Calculated properties

Within WC, a sheet of WMo3SSe7 is found to have a calculated bandgap energy of 1.45 eV.
PtPdCo2 (No. 11) was studied in PBEsol, where its calculated bandgap energy equals 0.00 eV.
Within LDA, Fe5Ni3 (C222) (-1% biaxial strain in the (001) plane) is found to have a calculated bandgap energy of 0.00 eV.
ordered InP0.2As0.8 (No. 160) was studied in PBE0, where its calculated bandgap energy equals 0.92 eV.
PbAu2P2 (No. 63) ((010) plane strained biaxially by +1.5%) was studied in r2SCAN, where its calculated bandgap energy equals 0.00 eV.
ordered W0.5Mo0.5S1.75Te0.25 (No. 156) (+2.25% (0001) biaxial strain, out-of-plane dimension fixed) was studied in LDA, where its calculated bandgap energy equals 0.00 eV.
Within RPBE, W2Ru3 (R-3m) is found to have a calculated bandgap energy of 0.00 eV.
TiNbAl6 (C2/m) was studied in RPBE, where its calculated bandgap energy equals 0.00 eV.